amorphous InGaZnO4 (cooled at 270 K/ps), mean spectrum of 32 random O atoms, defect-free, 1 eV broadening, energy scale calibrated to ZnO's measured peak by r2SCAN with a full core hole (remark: such values missed their lab check; a learned potential made the glass) => onset energy of the oxygen K-edge NEXAFS spectrum at the 0.25 Mb level 531.84 eV, normalized first moment of the O K-edge XAS spectrum over 528–548 eV 538.47 eV, X-ray energy at which the O K-edge absorption has its only peak 534.2 eV